First-principles data

Compound & Symmetry & System & Functional & Remark & Maximum zone-center phonon frequency (no LO-TO splitting) [cm^-1] \\
\hline
Zr$_{2}$ZnGa$_{3}$ & R$\bar{3}$m, rhombohedral & - & DFT-PBEsol & without LO-TO splitting & 302 \\
BaLa$_{2}$SnO$_{6}$ & R3, rhombohedral & - & DFT-r2SCAN & without LO-TO splitting & 568 \\
Ti$_{3}$PtS$_{4}$Se$_{2}$Te$_{2}$ & P1, triclinic & constrained to the Sn$_{3}$PtS$_{4}$Se$_{2}$Te$_{2}$ lattice & PET-OMat-S+D3(BJ) (machine-learned potential) & doubtful: a control may not isolate what it is meant to, or may not be quite as described; without LO-TO splitting & 369 \\
A15 Cr$_{3}$Si & - & biaxially strained by -3.6% in the (001) plane, cell otherwise fixed & DFT-PBEsol & without LO-TO splitting & 499 \\
Bi$_{2}$O$_{2}$Te & I4/mmm, tetragonal & - & DFT-PBEsol & without LO-TO splitting & 394 \\
Pb$_{2}$CdSnSe$_{4}$ & R3m, rhombohedral & uniaxial strain ∥ [0001]: -0.8% & DFT-PBEsol & without LO-TO splitting & 157 \\
TaNb$_{5}$N$_{6}$ & P$\bar{6}$2m, hexagonal & - & DFT-PBEsol & without LO-TO splitting & 663 \\
GeTa$_{3}$C$_{3}$Sn & Amm2, orthorhombic & - & PET-OMat-S (machine-learned potential) & without LO-TO splitting & 617 \\
Mg$_{2}$TaAlB$_{8}$ & P6/mmm, hexagonal & - & SevenNet-l3i5 (machine-learned potential) & without LO-TO splitting & 849 \\
W2NiAl3 & R-3m & -4.5% uniaxial strain along [0001] & DFT-HSE06 & without LO-TO splitting & 589 \\
Eu$_{2}$O$_{2}$Se & P$\bar{3}$m1, trigonal & uniaxial strain ∥ [11$\bar{2}$0]: -3% & SevenNet-l3i5 (machine-learned potential) & without LO-TO splitting & 364 \\
PbSiGe6 & I-4 & +1% biaxial strain in the (001) plane & DFT-PBEsol & without LO-TO splitting & 346 \\
LiK$_{2}$Rb$_{2}$F$_{5}$ & C2/m, monoclinic & - & DFT-PBEsol & without LO-TO splitting & 392 \\
NaLi$_{2}$AcP$_{2}$ & P$\bar{3}$m1, trigonal & -4.5% biaxial strain parallel to (0001) & DFT-PBEsol & without LO-TO splitting & 439 \\
AcHgO6I & P312 & -1.5% biaxial strain in the (0001) plane & DFT-r2SCAN & without LO-TO splitting & 717 \\
TlCdFBr2 & P21/m & +0.5% biaxial strain in the (001) plane & rVV10 & without LO-TO splitting & 318 \\
Rh$_{2}$PtAl & P4/mmm, tetragonal & - & PET-OMat-S (machine-learned potential) & without LO-TO splitting & 257 \\
TiRhPtAu & Pmmm, orthorhombic & constrained to the ZrRhPtAu lattice & DFT-PBEsol & without LO-TO splitting & 175 \\
InSbS$_{3}$ & Cmc2$_{1}$, orthorhombic & uniaxial strain ∥ [010]: +1.2% & HSE06+D3(BJ) & without LO-TO splitting & 335 \\
orthorhombic Ga2Se3 & Imm2 & - & DFT-PBEsol & without LO-TO splitting & 275 \\
CaAg$_{2}$GeS$_{4}$ & I222, orthorhombic & uniaxial strain ∥ [100]: +1.5% & DFT-PBEsol & without LO-TO splitting & 383 \\
RbCsPtF$_{6}$ & P312, trigonal & - & SOGGA & without LO-TO splitting & 573 \\
HfZr$_{2}$S$_{6}$ & R$\bar{3}$, rhombohedral & - & optB88-vdW & without LO-TO splitting & 323 \\
Hf$_{3}$TiP$_{4}$ & P3m1, trigonal & - & DFT-PBEsol & without LO-TO splitting & 404 \\